Hf3Fe2Si3 [Cmcm]; DFT (PBE); highest spin moment of any atom: 0.000 Bohr magnetons
CdI2-type MnI₂, at 8 GPa; hybrid DFT (HSE06) (remark: not the ground state); highest spin moment of any atom: 4.460 Bohr magnetons [expt.: MnI2 (trigonal, P-3m1) at ambient pressure: ordered moment = 4.6 μB (for Mn, 1.3 K)]
MnGeS₂ [No. 12], -1.5% biaxial strain in the (001) plane; DFT (PBE); highest spin moment of any atom: 4.171 Bohr magnetons; E_strained − E_unstrained: 3.217 meV atom⁻¹; mean in-plane stress σ∥ (positive = tensile): -1.748 GPa
Ru₃HgC [No. 221], -3% uniaxial strain along [110]; rev-vdW-DF2 (remark: doubtful); highest spin moment of any atom: 0.000 Bohr magnetons; E_strained − E_unstrained: 10.89 meV atom⁻¹; σ (uniaxial, tension positive): -8.689 GPa